- gaseous ScH(OiPr)2⁻, doublet, anion of: hydridodiisopropoxoscandium: ωB97X-D3(BJ) Hirshfeld charge on the Sc atom 0.08 e, Hirshfeld charge on the lone H on the central Sc -0.29 e, Hirshfeld charge on each isopropoxo ligand -0.39 e, Hirshfeld spin population on the Sc atom 0.92, Hirshfeld spin population on the lone H on the central Sc 0.01, Hirshfeld spin population on each isopropoxo ligand 0.04